At the DFT (PBEsol) level, ZrTaGe2 (space group P4/mmm) shows a volume of 18.5 A^3/atom.